1. monoclinic NaHTe [P2_1/m]: optB88-vdW formation energy -0.40 eV per atom
2. rhombohedral In4NP3 [R3m]: r²SCAN+D3(BJ)-ATM formation energy -0.17 eV per atom
3. tetragonal Pd2AuCu3 [P4/mmm]: PET-OMAD-S (machine-learned potential) formation energy -0.10 eV per atom
4. YAsO3 [R3m]: r²SCAN formation energy -2.64 eV per atom
5. Ag3Cu [I4/mmm]: r²SCAN+rVV10 formation energy 0.09 eV per atom
6. RhB2 [Pmmn]: HSE formation energy -0.17 eV per atom
7. ScGa2N3 [Imm2]: r²SCAN formation energy -1.01 eV per atom
8. monoclinic Mg2Si2Bi3Sb [C2]: HSE formation energy 0.05 eV per atom
9. rhombohedral CdHgBe5S7 [R3m]: PET-OMAD-S+D3(BJ) (machine-learned potential) formation energy -0.87 eV per atom
10. BaZrP2O8 [P-3m1]: r²SCAN formation energy -3.07 eV per atom
11. orthorhombic ordered Hg0.25Mg0.75Se0.25Te0.75 [Amm2]: GGA-PBEsol formation energy -0.73 eV per atom
12. BaLaNi2As2 [P-3m1]: PET-OMat-S (machine-learned potential) formation energy -0.90 eV per atom
13. orthorhombic CuAuMg6Zn4 [Imm2]: GGA-PBEsol formation energy -0.14 eV per atom
14. monoclinic Cs2Ga2BiAsO [Cm]: LDA formation energy -0.83 eV per atom
15. beta-Y2Si2O7: LDA formation energy -3.63 eV per atom
16. rhombohedral CuAlSe2 [R3m]: LDA formation energy -0.48 eV per atom